{"formula": "amorphous SiO2 surface bearing 4.1 OH groups per nm²", "case": "reaction Ru(C6H6)(chd) → Ru(C6H6)* + chd (Ru(C6H6)(chd) = (benzene)(1,3-cyclohexadiene)ruthenium) at a full inhibitor layer of bis(dimethylamino)dimethylsilane (bound by SiMe2(NMe2)2 + H* → SiC4H12N* + C2H7N; 2.1 per nm²), less one molecule per cell,, lateral cell area 1.45 nm², under 10 Pa of gas", "xc": "transition-state theory on optB88-vdW//r²SCAN+rVV10", "remark": "not checked against measurements; from a constrained structure, not a true saddle; one patch of a glass that a learned potential made; the constraint may raise the top; the reference layer relaxed to a lower form; the slab has a lower form; the true top may be higher; with estimated vibrations", "log10 of the rate constant of the reaction from the adsorbed state in s⁻¹ (250 °C)": -20.5}